Rb₃Sc₃HfSe₈ (space group R3̄m, No. 166) was studied in r²SCAN+rVV10 (remark: without LO-TO splitting), where its highest Γ-point phonon frequency equals 286 1/cm.
K₅AuO₂Te (space group P4/mmm, No. 123) was studied in r²SCAN+rVV10 (remark: without LO-TO splitting), where its highest Γ-point phonon frequency equals 602 1/cm.
Within r²SCAN+rVV10, Ba₂CdSe₃ (space group Pnma, No. 62) (remark: without LO-TO splitting) is found to have a highest Γ-point phonon frequency of 202 1/cm.
Within r²SCAN+rVV10, LaAgSnTe₃ (space group P2₁/m, No. 11) (remark: without LO-TO splitting) is found to have a highest Γ-point phonon frequency of 134 1/cm.
Within r2SCAN meta-GGA, neodymium(III) arsenate (space group I4₁/a, No. 88) (remark: without LO-TO splitting) is found to have a highest Γ-point phonon frequency of 833 1/cm.
Ba₂Fe₂Ti₄O₁₃ (space group C2/m, No. 12) was studied in r²SCAN+U (remark: without LO-TO splitting), where its highest Γ-point phonon frequency equals 863 1/cm.
Within r²SCAN+rVV10, Nd3Au3Bi4 (space group I-43d) (remark: without LO-TO splitting) is found to have a highest Γ-point phonon frequency of 141 1/cm.
Ba3SiO5 (space group I4/mcm) was studied in r2SCAN meta-GGA (remark: without LO-TO splitting), where its highest Γ-point phonon frequency equals 898 1/cm.
Y₂SnF₈ (space group C2/m, No. 12) was studied in r2SCAN meta-GGA (remark: has imaginary modes; without LO-TO splitting), where its highest Γ-point phonon frequency equals 451 1/cm.
half-Heusler MgPdSb (space group F-43m) was studied in r2SCAN meta-GGA (remark: without LO-TO splitting), where its highest Γ-point phonon frequency equals 220 1/cm.
2H-YCuO₂ (space group P6₃/mmc, No. 194) was studied in r2SCAN meta-GGA (remark: without LO-TO splitting), where its highest Γ-point phonon frequency equals 733 1/cm.
Within r2SCAN meta-GGA, Zr₅InPb₃ (space group P6₃/mcm, No. 193) (remark: without LO-TO splitting) is found to have a highest Γ-point phonon frequency of 230 1/cm.
Within r2SCAN meta-GGA, Ca₁₉Ag₈N₇ (space group Fm3̄m, No. 225) (remark: has imaginary modes; without LO-TO splitting) is found to have a highest Γ-point phonon frequency of 521 1/cm.
Within r2SCAN meta-GGA, BaSnTeO₆ (space group P312, No. 149) (remark: without LO-TO splitting) is found to have a highest Γ-point phonon frequency of 682 1/cm.
Within r2SCAN meta-GGA, Na₆ZnSn₂ (space group C2/m, No. 12) (remark: without LO-TO splitting) is found to have a highest Γ-point phonon frequency of 237 1/cm.
Within r2SCAN meta-GGA, chalcopyrite AIS (space group I4̄2d, No. 122) (remark: without LO-TO splitting) is found to have a highest Γ-point phonon frequency of 324 1/cm.